Computed values

GGA-PBEsol predicts that Rb4SeTe in P4/mmm has a n$_{avg}$ (long-wavelength limit, mean over directions) of 1.865.